Computed values

Calculations on a monoclinic Al6As4SbP(010) slab (space group No. 8) (18.4 Å film) with DFT-r2SCAN yield an electron affinity of 4.3 eV.
Calculations on a zircon-type YAsO4(110) slab (10.0 Å film) with DFT-PBEsol yield an electron affinity of 4.2 eV.
With rSCAN, we obtain for a chalcopyrite GaAgS2(110) slab (8.2 Å film) an electron affinity of 4.3 eV.
With DFT-PBE, we obtain for a freestanding sheet of monoclinic NbNaCl6 (space group No. 14) (2 layers) an electron affinity of 5.4 eV.
Calculations on a rocksalt AgCl(001) slab (16.3 Å film) with HSE06@PBE yield an electron affinity of 4.2 eV. In the lab, AgCl (Fm-3m) shows an electron affinity of 3 eV.
With DFT-r2SCAN, we obtain for the (001) surface of rock-salt ScN (space group Fm-3m) (4.5 Å film) an electron affinity of 2.6 eV.
Calculations on a freestanding sheet of rhombohedral CdPbTe2 (space group No. 160) (2 layers) with vdW-DF-cx (remark: doubtful) yield an electron affinity of 4.6 eV.
Calculations on a freestanding sheet of AlN with DFT-HSE06 yield an electron affinity of 2.0 eV.
Calculations on an orthorhombic SnHfO4(100) slab (space group No. 65) (13.5 Å film) with HSE06@PBE yield an electron affinity of 5.5 eV.
With DFT-PBEsol, we obtain for a wurtzite GaAs(10-10) slab (3.5 Å film) an electron affinity of 3.6 eV. When GaAs (cubic, F-43m) is measured, the electron affinity is 4.07 eV.
Calculations on a (11-20) thin film of Cd2PCl (about 9 Å thick (on the ordered crystal's own axes), with As for the outermost P) with DFT-PBEsol yield an electron affinity of 4.4 eV.
Calculations on a trigonal Si2CGe(11-20) slab (space group No. 156) (3.4 Å film) with DFT-PBEsol yield an electron affinity of 4.3 eV.